Simulation summary

We ran TASK on the point defect Nb_Hf× in hafnium niobium vanadium carbide HfNb₂VC₄ (I4/mmm) (simulation box of 32 atoms) and found that its N(E) within ~0.4 eV of E_F is 0.400 states/eV per atom.

When ordered Na₀.₇₅Li₀.₂₅H₃Si₂O₆ (P1) is calculated with PBEsol (remark: doubtful: the cell isn't fully relaxed), the V/N is 10.7 Å³/atom.

When AgCdLiSSe₃Si (P1) is calculated with r2SCAN, the formation enthalpy is -0.74 eV atom⁻¹.

We ran rVV10 on a sheet of Ta2Te3 (P21/m) (1 layer) (remark: doubtful) and found that its N(E) within ~0.2 eV of E_F is 0.286 states/eV per atom.

We ran r²SCAN+SOC on a neutral Mg vacancy in Mg2Y2Cu (C2/c) (30-atom cell, from the pure elements) (remark: doubtful: it includes the strain energy of another functional's geometry) and found that its ΔE_f is 1.33 eV.

We ran LDA on the (100) surface of uranium diarsenide (P4/nmm) (9.8 Å thick) and found that its N(E) within ~0.2 eV of E_F is 2.167 states/eV per atom, its spin polarisation of the electronic states near the Fermi level is 76.02 % and its maximum atom-resolved spin moment is 1.703 Bohr magnetons.

When the (100) surface of scandium zirconium silicide ScZrSi (P4/nmm) (16.0 Å thick) is calculated with SOGGA, the WF is 3.38 eV.

We ran PBEsol on the lead tin sulfide PbSn₄S₅ (I4) and found that its V/N is 24.1 Å³/atom.